Computed values

| compound | space group | system | functional | remark | result |
|---|---|---|---|---|---|
| HCu2PO5 | Pnnm | Cl substituting for O (site 2 of 4), 1 in 20 | DFT-PBE | - | average distance from the dopant atom to the nearest neighboring atom 2.083 Å; change in average atomic volume 12.32 % |
| Al3N2P | P3m1 | Cd substituting for Al (next to 1 N), 16.7% Cd substitution | DFT-PBE | doubtful | average distance from the dopant atom to the nearest neighboring atom 2.225 Å |